DFT results

Calculations on a Ga atom (neighbours O at 1.86, 1.92, 1.93 and 2.07 Å; H at 1.62 Å; nearest metal Ga at 2.95 Å; 1.62 Å from the defect) at an O vacancy holding one H (charge +1; as H on metal; the missing O was bonded to 3 Ga; nearest metals Ga at 1.7 Å, Ga at 2.0 Å, Ga at 2.0 Å, Ga at 2.9 Å and Ga at 3.1 Å) in amorphous Ga2O3 with LAK ΔSCF on r2SCAN geometries (remark: not checked against measurements; a learned potential made the glass; without the cell's charged background, about 0.2 eV higher per unit of positive charge) yield a Ga 2p core-level binding energy shift relative to the Ga average in the defect-free film of 0.21 eV.
With LAK ΔSCF on r2SCAN geometries, we obtain for a Ga atom (with a share of the trapped electrons; neighbours O at 1.85, 1.88 and 1.96 Å; nearest metal In at 2.64 Å; 2.63 Å from the defect) at interstitial H (charge -1; as a hydroxyl; nearest metals Ga at 2.4 Å, Zn at 2.6 Å, Ga at 2.6 Å, In at 2.7 Å and In at 2.9 Å) in amorphous InGaZnO4 (cooled at 3 K/ps) (remark: not checked against measurements; a learned potential made the glass; metals trap two of the electrons, and in HSE06 such forms are almost never as stable as charge +1; includes a lasting rearrangement of the glass; without the cell's charged background, about 0.2 eV higher per unit of positive charge) a Ga 2p core-level binding energy shift relative to the Ga average in the defect-free film of -0.47 eV.